With r2SCAN+D3(BJ), we obtain for BiNaRbKF$_{6}$ [No. 216] (remark: doubtful: it includes the strain energy of another functional's geometry) a formation energy of -2.83 eV atom⁻¹.

Calculations on MgSe$_{2}$ [No. 58] with DFT-PBEsol yield a formation energy of -0.80 eV atom⁻¹.

With DFT-r2SCAN, we obtain for InAuZr [No. 186] a formation energy of -0.55 eV atom⁻¹.

Calculations on CaSr$_{2}$SbBr$_{2}$Cl [No. 123] with DFT-PBEsol yield a formation energy of -1.87 eV atom⁻¹.